Calculated properties

Calculations on rhombohedral Al4C3 with PBEsol on HSE06 bands + spin-orbit coupling (remark: doubtful) yield a hole mobility along the c axis at 300 K of 10.81 cm² V⁻¹ s⁻¹.

With PBEsol on HSE06 bands + spin-orbit coupling, we obtain for ordered In0.5Sc0.5N (P3m1) (remark: doubtful) a hole mobility along the c axis at 300 K of 0.236 cm² V⁻¹ s⁻¹.

Calculations on ordered Ge0.5Si0.5C (P-4m2) with PBEsol on HSE06 bands + spin-orbit coupling (remark: doubtful) yield a hole mobility along the c axis at 300 K of 375.4 cm² V⁻¹ s⁻¹, a μp (∥ strained plane, avg., 300 K) of 379.7 cm² V⁻¹ s⁻¹ and a hole mobility perpendicular to the strained plane at 300 K of 384.0 cm² V⁻¹ s⁻¹.

Calculations on wurtzite BP (P63mc) (at 8 GPa) with PBEsol on HSE06 bands + spin-orbit coupling yield a hole mobility along the c axis at 300 K of 1591 cm² V⁻¹ s⁻¹. As measured, BP (F-43m) at ambient pressure has a hole mobility of 500 cm²/(V s) (300 K, drift mobility, purest material).